Calculated properties

Q: What does r2SCAN molecular dynamics give for the recoil ejection of GeF from the surface of clean Ge(100)-p(2×2) buckled-dimer surface after addition of 4.7 F atoms per nm² (single trajectory, recoil energy 6.046 eV, whole GeF group kicked along the outward surface normal, 3 Ge–Ge bonds to the surface, group's Ge atom 1.64 Å below the topmost atom, 1.28 nm² cell, 0 K)?
A: The attractive force drawing GeF back to the surface after 15.45 fs is 2.71 eV/Å, the attractive force drawing GeF back to the surface after 32.18 fs is 3.28 eV/Å, the attractive force drawing GeF back to the surface after 51.3 fs is 1.65 eV/Å, the attractive force drawing GeF back to the surface after 74.18 fs is 0.90 eV/Å, the attractive force drawing GeF back to the surface after 100.33 fs is 0.92 eV/Å and the attractive force drawing GeF back to the surface after 129.75 fs is 0.82 eV/Å.